Computed values

## NaNbO<sub>2</sub> (space group P6<sub>3</sub>/mmc)
r2SCAN results
EFG V<sub>zz</sub> (Na): -1.35 ×10²¹ V/m²
quadrupole asymmetry parameter for sodium: 0.00
magnitude of the Na quadrupole coupling constant: 3.39 MHz
highest zero-field quadrupole resonance frequency of the Na nuclei: 1.69 MHz
EFG V<sub>zz</sub> (Nb): 3.63 ×10²¹ V/m²
quadrupole asymmetry parameter for niobium: 0.00